Calculated properties

Re$_{C}$ in 4H-SiC in P6$_{3}$mc, #186 (Wyckoff 2a site, 4-fold coordinated by Si, mean neighbour distance 1.89 Å) was studied in r2SCAN (remark: the spin is unsure), where its μ_Re in the PAW sphere at defect charge state q = +1 equals 1.21 μ_B and its μ_Re in the PAW sphere at defect charge state q = 0 equals 0.64 μ_B.

Re$_{Ta}$ in B-Ta$_{2}$O$_{5}$ was studied in r2SCAN (remark: the spin is unsure), where its μ_Re in the PAW sphere at defect charge state q = +1 equals 0.74 μ_B, its μ_Re in the PAW sphere at defect charge state q = 0 equals 1.50 μ_B, its μ_Re in the PAW sphere at defect charge state q = -1 equals 2.29 μ_B, its μ_Re in the PAW sphere at defect charge state q = -2 equals 1.65 μ_B and its μ_Re in the PAW sphere at defect charge state q = -3 equals 0.93 μ_B.

Re$_{La}$ in hexagonal La$_{2}$O$_{3}$ in P$\bar{3}$m1, #164 was studied in r2SCAN (remark: the spin is unsure), where its μ_Re in the PAW sphere at defect charge state q = -4 equals 1.78 μ_B.